DFT results

Crystal	Space group	Theory	Band gap of the paramagnetic state from DMFT [eV]	DMFT mass enhancement	γ per formula unit (DMFT) [mJ/(mol K²)]	max. local √⟨m_z²⟩ (DMFT) [μ_B]	Largest long-lived local moment of the paramagnet along a single axis from dynamical mean-field theory [μ_B]
Ti3Co2Ga3	P-62m	PBEsol+DMFT at 600 K with a fixed double counting, paramagnetic	0.0	1.25	11.5	1.61	0.15